{"compound": "thermal ALD of Ir on Ir(100) from Ir(MeCp)(cod), then H2", "system": "doses: 10 Pa for 2 s then 100 Pa for 10 s, with 5 s purges, cod: 1,5-cyclooctadiene", "method": "a mean-field microkinetic model on r2SCAN+rVV10//rev-vdW-DF2 (worse than guessing on published processes)", "remark": "this model missed its lab check; the model has no sink for the precursor's carbon, so any that stays limits growth; no growth of Ir; that may be false, as this functional puts deposition too far uphill", "net growth per cycle of iridium at a deposition temperature of 100 °C [atoms/nm²]": 0.00, "net growth per cycle of iridium at a deposition temperature of 200 °C [atoms/nm²]": 0.00}